Simulation summary

| Formula | Space group | Method | Theoretical band-gap energy [eV] |
|---|---|---|---|
| hexagonal La$_2$Ni$_2$SbP | #187 | r2SCAN | 0.00 |